Computed values

Within r2SCAN+rVV10, Ra3SiO (#62) is found to have a magnetic moment per atom of 0.00 Bohr magnetons per atom.

NbSeS (#194) was studied in DFT (PBE), where its ρ_calc equals 4.60 g cm⁻³, its ΔE vs. competing phases equals 11 meV atom⁻¹, its cohesive energy per atom equals 5.19 eV per atom and its N(EF) equals 1.02 per eV per atom.

Interstitial H in ThCoGe2Si (I4mm) was studied in r2SCAN meta-GGA, where its H binding energy (one added atom) equals -0.68 eV, its ΔV_rel(H_i) equals 3.2 Å³ and its net spin moment change of the simulation cell after inserting one hydrogen atom equals 0.00 μ_B.

GaAcO3 (R-3c) was studied in r2SCAN meta-GGA, where its heat of formation equals -2.96 eV per atom.